formula & system & functional & remark & result \\
\hline
bare Mo(110) slab & C atom (bonded to 2 H and 2 C; one of 2 alike) of intact adsorbed BuOH, coverage 0.89 per nm² & r2SCAN ΔSCF on r2SCAN+rVV10 geometries & its lab check passed, but had no case like this & BE(C 1s) relative to the Fermi edge with single-line experimental calibration 285.18 eV \\
a-Al2O3 functionalized with OH at 7.2 groups/nm² & C atom (in C10H31N5Ta; bonded to 3 H and N; one of 10 alike) of reacted Ta(NMe2)5 (turned into C10H31N5Ta (with H from the slab, on O)), coverage 0.45 per nm² & HSE06 ΔSCF on r2SCAN+rVV10 geometries & its lab check passed, but had no case like this; one small patch, and a learned potential made the glass; the surface is metastable, as it has a lower form; other products may be lower & EB(C 1s) (adsorbate-free surface E_vac = 0, calibrated to one experimental line) 290.67 eV \\
α-cristobalite SiO2(101) with 4.9 Q³ silanols/nm² & C atom (in C4H11NSi; bonded to 3 H and Si; one of 2 alike) of the adsorbed product of the step O-SiMe2(NMe2)* + H → O-SiMe2(NMeCH2)* + H2 (earlier: SiMe2(NMe2)2 binds at O-H and loses NMe2 as HNMe2), coverage 0.61 per nm² & PBEsol ΔSCF on r2SCAN+rVV10 geometries & its lab check passed, but had no case like this; the product may have lower forms & EB(C 1s) (adsorbate-free surface E_vac = 0, calibrated to one experimental line) 289.98 eV \\
hydroxylated (-111) surface of monoclinic HfO2 with 2.3 terminal and 2.3 bridging OH groups per nm² & C atom (bonded to 2 O and C) of intact adsorbed EtCOOH, coverage 0.76 per nm² & PBEsol ΔSCF on r2SCAN+rVV10 geometries & its lab check passed, but had no case like this; at best metastable, as a reacted form is lower; less sure, as electrons probably drifted into a level that the hole pulls down & EB(C 1s) (adsorbate-free surface E_vac = 0, calibrated to one experimental line) 293.99 eV \\
clean Si-Co-Si trilayer-terminated CoSi2(111) & C atom (in C3H5O; bonded to 3 H and C) of reacted EtCOOH (split into C3H5O (on Co and Si) and OH (on Si)), coverage 0.91 per nm² & PBEsol ΔSCF on r2SCAN+rVV10 geometries & its lab check passed, but had no case like this; other products may be lower & BE(C 1s) relative to the Fermi edge with single-line experimental calibration 284.44 eV \\
Si(100)-(2×1) with the dangling bond of every dimer atom saturated by one H & C atom (in C6H10; bonded to 2 H and 2 C; one of 2 alike) of reacted 3-hexyne (inserted into a surface Si-Si bond), coverage 0.85 per nm² & PBEsol ΔSCF on r2SCAN+rVV10 geometries & other products may be lower & EB(C 1s) (adsorbate-free surface E_vac = 0, calibrated to one experimental line) 289.54 eV \\
bare Ir(111) slab & C atom (bonded to 3 H and Si; one of 2 alike) of intact adsorbed SiMe2(NMe2)2, coverage 0.98 per nm² & RPBE ΔSCF on r2SCAN+rVV10 geometries & its lab check passed, but had no case like this; the hole is probably overscreened in this small cell & BE(C 1s) relative to the Fermi edge with single-line experimental calibration 284.38 eV \\
monoclinic HfO2(001) sandwiched between TaC(001) electrodes & C atom (bonded to 6 Ta at 2.21 to 2.27 Å; 4.4 Å into the electrode from the electrode's outer plane) in a stack & r2SCAN ΔSCF & atoms' shifts narrowly missed their lab check; one small model of the interface & C 1s XPS peak position in binding energy (EF = 0, calibrated to one measured peak) 283.00 eV; C 1s BE shift vs. the electrode-interior average -0.01 eV \\
bare wurtzite ZnO(10-10) & C atom (in C4H12HfN2; bonded to 3 H and N; C-N 1.47 Å; one of 3 alike) of the adsorbed product of the step Hf(NMe2)3* → Hf(NMe2)2* + NMe2* (earlier: Hf(NMe2)4 dissociates at its bond to NMe2), coverage 0.75 per nm² & HSE06 ΔSCF on r2SCAN+rVV10 geometries & its lab check passed, but had no case like this; the product may have lower forms & EB(C 1s) (adsorbate-free surface E_vac = 0, calibrated to one experimental line) 290.70 eV \\
clean RuAl(110) slab & C atom (in C8H12Pt; bonded to 3 C) of reacted Pt(MeCp)Me3 (split into C8H12Pt (on Al and Ru), CH3 (on Al and Ru) and H (on Ru)), coverage 1.00 per nm² & RPBE ΔSCF on r2SCAN+rVV10 geometries & its lab check passed, but had no case like this; other products may be lower & BE(C 1s) relative to the Fermi edge with single-line experimental calibration 283.89 eV \\
ruthenium (0001) bearing a complete H adlayer in the fcc positions & C atom (in CHF; bonded to H and F, and to 2 Ru of the surface) of reacted CF (turned into CHF (with H from the slab, on Ru)), coverage 0.99 per nm² & r2SCAN ΔSCF on r2SCAN+rVV10 geometries & its lab check passed, but had no case like this; other products may be lower & BE(C 1s) relative to the Fermi edge with single-line experimental calibration 284.70 eV \\
bare m-ZrO2(-111) surface & C atom (in C2H3O2; bonded to 3 H and C) of reacted acetic acid (split into C2H3O2 (on Zr) and H (on O)), coverage 0.75 per nm² & PBEsol ΔSCF on r2SCAN+rVV10 geometries & its lab check passed, but had no case like this; other products may be lower & EB(C 1s) (adsorbate-free surface E_vac = 0, calibrated to one experimental line) 290.67 eV \\